RPBE gives Al on Hf's site paired with one Hf vacancy in HfAl (space group Cmcm) (remark: the same calculation in r2SCAN missed its lab check on diffusion in compounds; its lowest form is Al vacancy plus 2 × Al on Hf's site; a lower path may exist) a migration energy along a of 1.67 eV, an activation energy for diffusion along a (formation + migration), stoichiometric crystal at 300 °C of 5.28 eV, an E_m (∥ a) from the lowest metastable minimum on the path of 1.59 eV, a migration energy E_m (∥ b) of 1.95 eV, an E_f + E_m for diffusion along [010], stoichiometric crystal at 300 °C of 5.57 eV and a transition-state energy for migration along the b axis, referenced to the unreconstructed defect of 1.87 eV.
PBEsol predicts that diffusion of interstitial chromium in quartz (SiO2) (space group P3221) (path: the lowest for long-range travel along one line, charge +2) (remark: not checked against measurements) has a migration energy of 0.37 eV and an activation volume for migration (positive when the barrier increases with pressure) of 6.6 Å3.
PBEsol predicts that Al migration by the interstitial mechanism in diamond cubic Si (space group Fd-3m) (path: the lowest for long-range travel, charge +1) has a migration energy of 1.16 eV.
r2SCAN gives diffusion of interstitial boron in 4H-SiC (path: the lowest for long-range travel within one plane, charge +1) (remark: not checked against measurements) a migration energy of 0.99 eV, an activation volume for migration (positive when the barrier increases with pressure) of 7.7 Å3, a dE_m/dε for in-plane biaxial strain, (001) plane (ε > 0 in tension) of -118 meV/%, a (∂E_m/∂ε)_min over orientations, uniaxial stress along [100], tension positive of -86 meV/% and an upper limit over orientations of the slope of hopping barrier versus tensile strain, uniaxial loading along [100] of -28 meV/%.
RPBE gives the Si adatom on the CsCl-type OsSi(111) surface with Si termination (ideal surface with the energetically preferred termination) (remark: the same calculation in r2SCAN missed its lab check on pure metals' adatoms; this ideal face wouldn't be stable in equilibrium) a migration energy of 0.59 eV.
r2SCAN gives diffusion of interstitial tungsten in Ti2CN (space group I41/amd) (ordered alloy) (remark: not checked against measurements) an energy barrier for migration parallel to [100] of 1.12 eV, a 3D migration barrier of 1.30 eV, a highest saddle-point energy along the W diffusion path relative to bulk W of 11.84 eV, an E_int − E_min, with E_int for the true interstitial and E_min for the lowest-energy form, on a host site of 0.01 eV and a migration barrier for purely interstitial diffusion, without occupying a host lattice site of 1.29 eV.
RPBE gives the Mo vacancy on Si-terminated A15 Mo3Si(111) (ideal surface with the energetically preferred termination) (remark: the same calculation in r2SCAN missed its lab check on pure metals' adatoms; this ideal face wouldn't be stable in equilibrium) a migration energy of 2.30 eV and an activation energy for diffusion (formation + migration), stoichiometric crystal at 300 °C of 2.52 eV.
PBEsol on r²SCAN geometries gives aluminum diffusion by exchange with a vacancy in RuTi (space group Pm-3m) (replacing ruthenium, with a ruthenium-site vacancy as its partner) (remark: not checked against measurements; a structure wasn't relaxed in its final electronic state; an upper bound; activation energies built on it missed their lab check) a 3D migration barrier of 4.20 eV and an energy of the highest solute–vacancy exchange transition state above the lowest-energy solute–vacancy pair of 2.41 eV.